MnNbCo₄ (No. 51), (2,2) superlattice by DFT-r2SCAN → E_form -0.12 eV per atom
Ga₂RuIr (No. 225) by TPSS (remark: doubtful: it includes the strain energy of another functional's geometry) → E_form -0.48 eV per atom
BaCaSi₄ (No. 191), (2,2) superlattice by DFT-PBEsol → E_form -0.38 eV per atom
V₃Mo₃RhGa (No. 146), (1,1) superlattice by DFT-r2SCAN → E_form -0.21 eV per atom
Sr2CdSi (Amm2) by DFT-PBEsol → E_form -0.33 eV per atom
Sc₂TeSe (No. 160) by BEEF-vdW (remark: doubtful: it includes the strain energy of another functional's geometry) → E_form -1.33 eV per atom
CuAuSn (I4/mmm) by DFT-PBEsol → E_form -0.12 eV per atom
MnFeNi₄Ga₂ (No. 123) by MACE-MPA-0 (machine-learned potential) → E_form -0.27 eV per atom
Au₄AgIn (No. 65) by DFT-r2SCAN → E_form -0.11 eV per atom
Pt₂Rh₂CuAl₃ (No. 25), (2,2) superlattice by DFT-r2SCAN → E_form -0.91 eV per atom
Co3Pt (P4/mmm) by MACE-MPA-0 (machine-learned potential) → E_form -0.02 eV per atom
WBO4 (I-4) by rSCAN (remark: doubtful: it includes the strain energy of another functional's geometry) → E_form -2.06 eV per atom
Ir₃SiGe (No. 13), (2,2) superlattice by r2SCAN-L (remark: doubtful: it includes the strain energy of another functional's geometry) → E_form -0.35 eV per atom
Ta3Ni2 (I4/mmm) by DFT-PBEsol → E_form -0.18 eV per atom
ZrNbCN (No. 51) by SevenNet-0 (machine-learned potential) → E_form -1.05 eV per atom
Cu₃Ni₃Li₂ (No. 166), (2,2) superlattice by DFT-r2SCAN → E_form 0.04 eV per atom